{"compound": "MnCo3Ge2", "space_group": "P-3m1, trigonal", "method": "r2SCAN meta-GGA", "modulus of rigidity [GPa]": 87, "Young modulus [GPa]": 227}
{"compound": "interface of Al0.6875Ga0.3125P with GaP on a (001) Al0.125Ga0.875P substrate", "method": "HSE06 + SOC", "conduction band offset of GaP with respect to Al0.6875Ga0.3125P [eV]": 0.405, "valence band offset of Al0.6875Ga0.3125P with respect to GaP [eV]": -0.406, "theoretical E_g(Al0.6875Ga0.3125P) [eV]": 2.21, "theoretical E_g(GaP) [eV]": 2.21}
{"compound": "ZnS(110) (F-43m)/SrTiO3(110) (Pm-3m) junction, lattice match 4", "method": "r2SCAN+rVV10", "work of interfacial separation [J/m²]": 0.546, "minimum interfacial distance [Å]": 2.00, "interface dipole barrier [eV]": 1.11}
{"compound": "VTc(110) (Pm-3m)/Au(110) (Fm-3m) junction", "method": "r2SCAN+rVV10", "work of interfacial separation [J/m²]": 3.84, "minimum interfacial distance [Å]": 2.65, "contact potential difference V_CPD [eV]": -0.0171}
{"compound": "PtSe2 on HfNBr", "method": "HSE06 with r2SCAN's spin-orbit shift", "theoretical E_g(HfNBr) [eV]": 2.97, "theoretical E_g(PtSe2) [eV]": 1.74}
{"compound": "Pd(001)/SnO2(110) interface", "method": "r2SCAN+rVV10 with HSE06 band edges", "n-SBH [eV]": 0.188}
{"compound": "SrMg2Bi2(0001) (P-3m1)/CoF2(101) (P42/mnm) junction", "method": "r2SCAN+rVV10", "work of interfacial separation [J/m²]": 0.836, "minimum interfacial distance [Å]": 1.96, "interface dipole barrier [eV]": -0.784}
{"compound": "Cmcm YBO3(100) on Fm-3m PbS(100)", "method": "r2SCAN+rVV10 with HSE06 band edges", "valence band offset of YBO3 with respect to PbS [eV]": -2.90, "conduction band offset of YBO3 with respect to PbS [eV]": 3.77}
{"compound": "TmTl(100) (Pm-3m)/AgIn5Se8(001) (P-42m) junction", "method": "r2SCAN+rVV10", "minimum interfacial distance [Å]": 2.71, "interface dipole barrier [eV]": -1.85}
{"compound": "P63/mmc TiSe(10-10) on P-4m2 AlGaAs2(100) [zincblende (110)]", "method": "r2SCAN+rVV10 with HSE06 band edges", "remark": "this method failed a lab check: a barrier's change between two metals on one substrate", "n-SBH [eV]": 1.03, "p-SBH [eV]": 0.721}
{"compound": "HfZrO4(101) (P-1) [baddeleyite (-101)]/KZnF3(110) (Pm-3m) junction", "method": "r2SCAN+rVV10", "work of interfacial separation [J/m²]": 1.70, "minimum interfacial distance [Å]": 1.93, "interface dipole barrier [eV]": -0.792}
{"compound": "Mg(10-11) (P63/mmc)/Ge3N4(10-10) (P31c) junction", "method": "r2SCAN+rVV10", "remark": "this method failed a lab check: work of separation", "work of interfacial separation [J/m²]": 2.83}